First-principles data

## AlPS4 in P222, no. 16
r2SCAN+rVV10 results
n(Al 3p) per atom summed over filled states: 1.6
n(P 3p) per atom summed over filled states: 2.8
n(S 3p) per atom summed over filled states: 4.5
mean energy of the filled sulfur 3p states measured from the valence band edge: -2.57 eV

## C8H14O4 in P21/c, no. 14
r2SCAN+rVV10 results
n(C 2p) per atom summed over filled states: 2.8
mean energy of the filled carbon 2p states measured from the valence band edge: -3.62 eV
n(H 1s) per atom summed over filled states: 0.7
mean energy of the filled hydrogen 1s states measured from the valence band edge: -3.93 eV
n(O 2p) per atom summed over filled states: 4.7
mean energy of the filled oxygen 2p states measured from the valence band edge: -3.19 eV

## K2BiInS4 in P2/m, no. 10
r2SCAN+rVV10 results
n(K 3p) per atom summed over filled states: 6.0
mean energy of the filled potassium 3p states measured from the valence band edge: -13.34 eV
n(Bi 6s) per atom summed over filled states: 2.0
mean energy of the filled bismuth 6s states measured from the valence band edge: -9.44 eV
n(Bi 6p) per atom summed over filled states: 2.1
n(In 5s) per atom summed over filled states: 0.9

## RhPt5Cu2 in Pbam, no. 55
r2SCAN meta-GGA results
n(Rh 4d) per atom summed over filled states: 8.3
normalized first moment of the occupied Rh 4d projected density of states about EF: -2.48 eV
n(Pt 5d) per atom summed over filled states: 9.0
normalized first moment of the occupied Pt 5d projected density of states about EF: -3.49 eV
n(Cu 3d) per atom summed over filled states: 9.7
normalized first moment of the occupied Cu 3d projected density of states about EF: -2.40 eV